DFT results

Ti-In compound TiIn3 [I4/mmm, #139] by r2SCAN meta-GGA → density of states within about 0.2 eV of the Fermi level 0.479 states/eV per atom, mean Fermi velocity 4.762 10⁵ m/s
Au-Pd-In compound AuPd4In [P3m1, #156], in the unit cell of AuAg4In by HSE06 hybrid DFT (remark: doubtful) → density of states within about 0.2 eV of the Fermi level 0.648 states/eV per atom
trigonal BaSi2, (10-10) plane strained biaxially by -1.5% by r2SCAN+rVV10+SOC → density of states within about 0.2 eV of the Fermi level 0.325 states/eV per atom, mean Fermi velocity 5.858 10⁵ m/s, energy relative to the unstrained cell 3.632 meV/atom, mean in-plane stress, positive in tension -1.594 GPa
Sr-Cd compound SrCd4 [I4/mmm, #139], in the unit cell of SrIn4 by DFT-LDA → density of states within about 0.2 eV of the Fermi level 0.612 states/eV per atom
La2AsSe [P4/mmm, #123] by DFT-LDA → density of states within about 0.2 eV of the Fermi level 0.380 states/eV per atom, mean Fermi velocity 6.714 10⁵ m/s
CaMg2Ni2 [I4/mmm] by r2SCAN meta-GGA → density of states within about 0.2 eV of the Fermi level 0.452 states/eV per atom, Drude plasma energy (mean over directions) 4.592 eV, Drude plasma energy (in the basal plane) 4.155 eV, Drude plasma energy (along c) 5.359 eV, resistivity times mean free path, ρλ (mean over directions) 13.80 10⁻¹⁶ Ω m², resistivity times mean free path, ρλ (in the basal plane) 17.96 10⁻¹⁶ Ω m²
Al-Hf-Zn compound AlHfZn [I4mm, #107], in the unit cell of MgHfZn by DFT-LDA → density of states within about 0.2 eV of the Fermi level 0.554 states/eV per atom, mean Fermi velocity 5.025 10⁵ m/s
Zr-Cu compound ZrCu5 [P6/mmm, #191] by HISS+SOC → density of states within about 0.2 eV of the Fermi level 0.593 states/eV per atom
titanium tantalum silicide TiTaSi2 [P2/m, #10], in the unit cell of TiTaAl2 by DFT (PBEsol) → density of states within about 0.2 eV of the Fermi level 0.811 states/eV per atom, mean Fermi velocity 4.068 10⁵ m/s
titanium tantalum germanide Ti2TaGe [Fm-3m, #225] by MS-B86bl → density of states within about 0.2 eV of the Fermi level 0.701 states/eV per atom, mean Fermi velocity 3.546 10⁵ m/s
In2SnPb [I-4m2], -1% uniaxial strain along [010] by r2SCAN+rVV10 → density of states within about 0.2 eV of the Fermi level 0.514 states/eV per atom, energy relative to the unstrained cell 0.222 meV/atom, uniaxial stress, positive in tension -0.257 GPa
In4NP3 [R3m] by DFT (PBEsol) (remark: doubtful: the average over energy may be far from the value at the Fermi level itself, and can even change the other way) → density of states within about 0.2 eV of the Fermi level 0.065 states/eV per atom
MgZr2Si [P4/mmm], on the lattice of MgZr2Ga by WC → density of states within about 0.2 eV of the Fermi level 0.924 states/eV per atom, mean Fermi velocity 3.472 10⁵ m/s
Y-Mo-Ru compound Y3MoRu4 [P4/mmm, #123] by LAK → density of states within about 0.2 eV of the Fermi level 0.570 states/eV per atom
titanium niobium nitride TiNb2N3 [Cm, #8] by DFT (PBEsol) → density of states within about 0.2 eV of the Fermi level 0.512 states/eV per atom, shear modulus (Hill average) 203.3 GPa, Young's modulus (Hill average) 502.0 GPa, Drude plasma energy (mean over directions) 3.189 eV, resistivity times mean free path, ρλ (mean over directions) 14.86 10⁻¹⁶ Ω m², Poisson's ratio (Hill average) 0.234
Mg-Ti-Ir-Zn compound MgTiIrZn [F-43m, #216] by optB88-vdW → density of states within about 0.2 eV of the Fermi level 0.788 states/eV per atom, mean Fermi velocity 3.114 10⁵ m/s